| compound | space group | case | functional | remark | result | observed |
|---|---|---|---|---|---|---|
| BaAg2SiSe4 | I-42m | +1% biaxial strain in the (001) plane | HSE06 | - | a-axis lattice constant 7.169 Å; length of lattice vector c 8.303 Å; D_calc 5.424 g/cc; average nearest-neighbor distance ⟨dNN⟩ 2.537 Å; minimum first-shell coordination distance d_min of Ba 3.431 Å; longest center-to-vertex distance in the Ba coordination polyhedron 3.435 Å | unstrained BaAg2SiSe4 (tetragonal, I-42m): a = 7.066, c = 8.233 Å, density = 5.631 g/cm³ (calculated from X-ray cell) |
| ZnAt2 | #137 | - | rVV10 | - | elastic constant C33 22.42 GPa; elastic constant C44 9.51 GPa; polycrystalline Poisson's ratio ν (Hill average) 0.312 | - |
| Ca6MgCd3In2 | I4mm | on the lattice of Ca6MgCd3Al2 | SevenNet-0 (machine-learned potential) | - | lowest Γ-point phonon frequency excluding acoustic modes (imaginary reported as negative) 37.03 cm^-1 | - |
| BaPtP2 | #10 | - | MACE-MPA-0 (machine-learned potential) | - | arithmetic mean of the Voigt and Reuss shear moduli 30.49 GPa; isotropic Young's modulus in the Voigt–Reuss–Hill (VRH) scheme 80.36 GPa; polycrystalline Poisson's ratio ν (Hill average) 0.318; longitudinal sound velocity vl (polycrystalline) 4.058 km s⁻¹; transverse sound velocity vt of the polycrystalline aggregate 2.097 km s⁻¹; Debye characteristic temperature from elastic data 243.6 K | - |
| TiVSi | #129 | uniaxial strain ∥ [100]: -2% | HSE06 | without LO-TO splitting | highest-frequency Γ mode without LO–TO splitting 419 cm^-1 | - |
| Rb3K2AgO2Te | #115 | - | AM05 | - | calculated band gap 1.45 eV | - |
| scheelite-type LaAsO4 | - | - | PET-OMAD-S (machine-learned potential) | - | elastic constant C11 169.7 GPa; elastic constant C12 195.0 GPa; elastic constant C13 74.51 GPa; elastic constant C33 153.4 GPa; elastic constant C44 24.55 GPa | - |
| NiCu | #51 | - | mBEEF | - | calculated band gap 0.00 eV | - |
| Ba2AlGa3O8 | #1 | - | PBEsol | - | calculated band gap 3.28 eV | - |
| Hg2Pb2AsP2Sb | C2 | on the lattice of Cd2Pb2AsP2Sb | HSE03 | - | DOS near EF (about ±0.2 eV) 0.048 states/eV per atom | - |
| Cs2TlVSe4 | #121 | uniaxial strain ∥ [110]: -1.5% | r2SCAN | - | E_strain 0.071 meV atom⁻¹; uniaxial stress (+ tensile, − compressive) -0.043 GPa | - |
| Hf5S3Se5Te2 | #156 | biaxial ε∥ = +1.5%, (0001) plane | vdW-DF-C09 | - | DOS near EF (about ±0.4 eV) 0.206 states/eV per atom | - |
| LaCuO3 | #40 | - | r2SCAN | - | lowest Γ-point phonon frequency excluding acoustic modes (imaginary reported as negative) 109.8 cm^-1 | - |
| CdZn4S4Se | #44 | - | optB86b-vdW+U | - | calculated smallest valence-to-conduction band gap at the same k-point 1.681 eV | - |
| NbMn4Al | F-43m | - | PBEsol | - | magnetization M 0.38 μB per atom | - |
| LaPdSn2Si | #107 | - | r2SCAN | - | DOS near EF (about ±0.2 eV) 0.244 states/eV per atom | - |